1. ZrHfN2 (space group P4/mmm): PET-MAD-S 1.6 (machine-learned potential) stiffness matrix element C44 91.57 GPa, Poisson's ratio (Voigt–Reuss–Hill average) 0.253, polycrystalline longitudinal sound velocity 6.131 km s⁻¹, transverse elastic wave velocity in the polycrystal 3.527 km s⁻¹, θ_D^el 510.9 K
2. Ca4BiAs (space group I4mm): MACE-MPA-0 (machine-learned potential) stiffness matrix element C44 22.30 GPa, Poisson's ratio (Voigt–Reuss–Hill average) 0.200, polycrystalline longitudinal sound velocity 4.011 km s⁻¹, transverse elastic wave velocity in the polycrystal 2.458 km s⁻¹, θ_D^el 257.8 K